Simulation summary

Task: estimate the GW (G0W0@PBE) result for SnSi5 [Imm2] (at 1.5 GPa).
Answer: computed bandgap energy 0.77 eV

Task: estimate the LDA result for HgMg3O4 [Cmmm].
Answer: computed bandgap energy 0.61 eV

Q: What does r2SCAN give for NbSi6C5Ge2 [R3m]?
A: The computed bandgap energy is 0.00 eV.

Q: What does PBEsol give for CuLuNI [P3m1]?
A: The computed bandgap energy is 1.19 eV.

Task: estimate the AM05 result for TiZrHfN3 [P3m1] ((0001) plane strained biaxially by +0.75%).
Answer: computed bandgap energy 0.00 eV

Q: What does PBE give for In3P2As [Cc]?
A: The computed bandgap energy is 0.31 eV.

Q: What does HSE06@PBE give for KCsAs2F12 [P-1]?
A: The computed bandgap energy is 7.84 eV.

Task: estimate the PBE result for InAlO3 [R-3c].
Answer: computed bandgap energy 2.19 eV

Task: estimate the PBE result for CaF2-type NiSi2 ((111) plane strained biaxially by +2%).
Answer: computed bandgap energy 0.00 eV

Q: What does LDA give for Al3Ag2 [P-3m1] (under uniaxial strain of -1.5% in the [0001] direction)?
A: The computed bandgap energy is 0.00 eV.

Q: What does PBE give for Mo3CrN2 [C2/m] (constrained to the WMo3N2 lattice) (remark: doubtful)?
A: The computed bandgap energy is 0.00 eV.

Task: estimate the rSCAN result for Rh2LiSi2 [P4/mbm].
Answer: computed bandgap energy 0.00 eV

Experimentally, unstrained AlN (wurtzite, P63mc) has a band gap of 6.2 eV (298 K).
Q: What does GW (G0W0@PBE) give for rock-salt AlN (+2.4% shear, axes [001] and [110])?
A: The computed bandgap energy is 5.78 eV.

Task: estimate the HSE06@PBE result for Sn2GeSiO8 [C2] (under uniaxial strain of +1.5% in the [100] direction).
Answer: computed bandgap energy 4.44 eV

Q: What does HSE06+D3(BJ)-ATM give for Ga2AlScN4 [Pm]?
A: The computed bandgap energy is 3.80 eV.

Task: estimate the PBE0 result for AlGa2P2N [P3m1] ((11-20) plane strained biaxially by -1.5%).
Answer: computed bandgap energy 0.57 eV